First-principles data

Calculations on a neutral Bi vacancy (VBi) in titanium bismuth arsenide Ti$_6$Bi$_2$As (P31m) (vs. pure elements, 27 atoms/cell) with DFT (r2SCAN) yield a ΔE$_f$ of 3.01 eV.

With r2SCAN+D3(BJ)-ATM, we obtain for a neutral Si vacancy (VSi) in Lu$_2$Si$_2$O$_7$ (P2$_1$/c) (vs. pure elements, 44 atoms/cell) (remark: doubtful: it includes the strain energy of another functional's geometry) a ΔE$_f$ of 15.77 eV.

Calculations on an As atom occupying a Si lattice site (AsSi) in Ge$_8$SiC (Imm2) (1/5 substitution) with r2SCAN+rVV10 (remark: doubtful: it includes the strain energy of another functional's geometry) yield a ΔE$_{sub}$ of 0.32 eV.

With MS2, we obtain for the strontium iron ruthenium oxide Sr$_2$FeRuO$_6$ (Fm$\bar{3}$m) a theoretical E$_g$ of 0.00 eV.

Calculations on a Zn atom occupying a Ga lattice site (ZnGa) (5-fold site) in Ca$_2$Pt$_4$AgGa$_3$ intermetallic (P$\bar{4}$m2) (1/12 substitution) with DFT-PBEsol yield a density of states N(E) averaged over approximately E$_F$ ± 0.4 eV of 0.362 states/eV per atom.

Calculations on a (001)-oriented surface of molybdenum iridium nickel germanide Mo$_2$IrNiGe$_2$ (P$\bar{4}$m2) (18.9-Å-thick slab) with HSEsol yield a theoretical E$_g$ of 0.00 eV.

With hybrid DFT (HSE06), we obtain for Sc substituting for Ca (8-fold site) in Ca3C3Cl2 (Cmcm) (1 in 12) (remark: doubtful) a theoretical maximum bandgap in the neighbourhood of the Fermi energy of 0.976 eV.

With SOGGA, we obtain for a Cd$_3$SeTe$_2$(010) slab (Cc) (20.2-Å-thick slab) an electron affinity of 4.36 eV.

Calculations on a Te atom occupying an I lattice site (TeI) (2-fold site) in Cd$_3$SbClI$_2$ (Pm) (1/8 substitution) with hybrid DFT (HSE06) yield a theoretical maximum bandgap in the neighbourhood of the Fermi energy of 1.033 eV and a theoretical highest occupied to lowest unoccupied eigenvalue gap of 0.000 eV.

With DFT-PBEsol, we obtain for the nickel copper telluride NiCuTe (F$\bar{4}$3m) (remark: without LO-TO splitting) a highest optical phonon frequency at Γ of 226 cm^-1.

With DFT-PBEsol, we obtain for a (001) film of MgIn8 (about 10 Å thick, with Cd for the outermost In) an electron work function of 4.20 eV.

Calculations on Ru substituting for Rh in TiRh3 (P63/mmc) (1 in 18) with MACE-MPA-0 (machine-learned potential) yield a ΔE$_{sub}$ of 0.44 eV.

Calculations on a neutral Cu antisite on the Mg site (CuMg) in MgCu$_2$GeSe$_4$ (I$\bar{4}$2m) (vs. pure elements, 32 atoms/cell) with DFT-PBEsol yield a ΔE$_f$ of 2.00 eV.

Calculations on In substituting for Hg in Rb2NaHgF6 (Fm-3m) (1 in 4) with DFT (LDA) (remark: doubtful: it includes the strain energy of another functional's geometry) yield a ΔE$_{sub}$ of -5.82 eV.

With vdW-DF2, we obtain for a neutral Sb vacancy (VSb) (site 4 of 4) in Ga$_5$AlAs$_2$Sb$_4$ (Cm) (supercell of 36 atoms) a theoretical highest occupied to lowest unoccupied eigenvalue gap of 0.000 eV.

Calculations on monoclinic Y$_2$O$_3$ (C2/m) with DFT-PBEsol yield a m$_e$* of 1.05 m_e.